* TiN (titanium mononitride), neutral vacancy on the N sublattice, periodic cell with 32 atoms: PBEsol average outward movement of the atoms coordinating the defect site 0.091 Å, displacement d_max of the most displaced host atom 0.091 Å
* PdSeS (P2_1/c, monoclinic), neutral antisite Se on the Pd sublattice (site 1 of 2), periodic cell with 24 atoms: rVV10 average outward movement of the atoms coordinating the defect site 0.180 Å, displacement d_max of the most displaced host atom 0.218 Å
* GaAl2Sb3 (P3m1), neutral Ga vacancy (site 2 of 2), 36-atom cell: r2SCAN average outward movement of the atoms coordinating the defect site -0.264 Å, displacement d_max of the most displaced host atom 0.269 Å
* cubic strontium titanium oxide (Pm-3m, cubic), neutral vacancy on the Sr sublattice, periodic cell with 40 atoms: PBE average outward movement of the atoms coordinating the defect site 0.075 Å, displacement d_max of the most displaced host atom 0.075 Å
* 6H-silicon carbide, neutral antisite Si on the C sublattice (site 2 of 3), periodic cell with 48 atoms: PBEsol average outward movement of the atoms coordinating the defect site 0.229 Å, displacement d_max of the most displaced host atom 0.316 Å
* monoclinic GaAlO3 (C2/m, monoclinic), neutral vacancy on the O sublattice (next to 1 Al and 3 Ga), periodic cell with 30 atoms: PBEsol average outward movement of the atoms coordinating the defect site -0.053 Å, displacement d_max of the most displaced host atom 0.161 Å
* GaAlSb2 (R3m), neutral Al-on-Ga antisite, 28-atom cell: PBE average outward movement of the atoms coordinating the defect site 0.004 Å, displacement d_max of the most displaced host atom 0.004 Å
* ordered Sn0.25Si0.75C (P-43m, cubic), neutral vacancy on the Si sublattice, periodic cell with 32 atoms: PBEsol average outward movement of the atoms coordinating the defect site 0.201 Å, displacement d_max of the most displaced host atom 0.261 Å
* NaZnAs (P4/nmm), neutral As vacancy, 24-atom cell: r2SCAN average outward movement of the atoms coordinating the defect site -0.163 Å, displacement d_max of the most displaced host atom 0.168 Å
* InNa3O2 (Pmmm, orthorhombic), neutral vacancy on the In sublattice, periodic cell with 24 atoms: r2SCAN average outward movement of the atoms coordinating the defect site 0.197 Å, displacement d_max of the most displaced host atom 0.444 Å
* Ga5AlN4P2 (P3m1), neutral Al-on-Ga antisite (site 4 of 5), 36-atom cell: PBE average outward movement of the atoms coordinating the defect site -0.063 Å, displacement d_max of the most displaced host atom 0.065 Å
* WMoB (P3m1), neutral B vacancy, 27-atom cell: PBEsol average outward movement of the atoms coordinating the defect site -0.033 Å, displacement d_max of the most displaced host atom 0.072 Å